DFT results

## clean GaP(001)-2×4 with heterodimers, reaction H2O(g) → OH* + H* (dissociative adsorption; OH goes to the Ga atom and H to the P atom) at the two atoms of one dimer (bare Ga and bare P), simulation box cross-sectional area: 2.36 nm2
r2SCAN+rVV10 results
remark: charges from the smooth valence density
total atomic charge from Bader analysis of the atoms that came from the gas, at the TS: -0.36 e
Σq_Bader over the gas-derived atoms, products adsorbed: -1.06 e

## bare hexagonal La2O3(0001), etch step Br2(g) → Br and Br, at the surface (Br2 breaking its Br-Br bond), 1.20 nm² cell
r2SCAN+rVV10 results
remark: charges from the smooth valence density
Bader charge summed over all atoms from the incoming gas in the adsorbed-product configuration: -0.52 e

## bare anatase TiO2(101), etch step F2(g) → F (on 1 O) + F (on 1 Ti) (F2 breaking its F-F bond), 1.16 nm² cell
r2SCAN+rVV10 results
remark: charges from the smooth valence density
q_Bader(TS) summed over the atoms from the gas: -0.09 e
Bader charge summed over all atoms from the incoming gas in the adsorbed-product configuration: -0.76 e

## β-Si₃N₄(0001) with 6.0 Si-H and 6.0 NH per nm², etch step (*N)2(*NH)SiH + H2O(g) → (*N)(*NH)SiH(OH) + *NH (H2O breaking the Si-N back bond (to *N)), simulation box with 1.50 nm² in-plane area
r2SCAN+rVV10 results
remark: charges from the smooth valence density
Bader charge summed over all atoms from the incoming gas in the adsorbed-product configuration: -0.40 e

## bare rutile SnO2(110), etch step CH2F2(g) → CH2F (on 1 O and 1 Sn) + F (on 1 Sn) (CH2F2 breaking its C-F bond), 1.29 nm² cell
r2SCAN+rVV10 results
remark: sensitive to the slab's thickness; charges from the smooth valence density
q_Bader(TS) summed over the atoms from the gas: -0.03 e
Bader charge summed over all atoms from the incoming gas in the adsorbed-product configuration: -0.13 e

## fluorinated monoclinic ZrO₂(1̄11) carrying 18.0 F per square nanometre, etch step *ZrF4 + HCl(g) → *ZrF4-Cl + H (on 1 O), where Cl is shared with Zr (HCl splitting its H-Cl bond), initial Zr coordination: O at 1.97, O at 1.99, O at 2.24, F at 2.02, F at 2.07, F at 2.16, F at 2.36 Å, lateral cell area 1.33 nm²
r2SCAN+rVV10 results
remark: the saddle may be that of another motion; the surface is metastable, as it has a lower form; charges from the smooth valence density
q_Bader(TS) summed over the atoms from the gas: 0.14 e